DFT results

Task: estimate the DFT (r2SCAN) result for NaYZnWO6 [P21].
Answer: magnetic moment per atom 0.0 μB per atom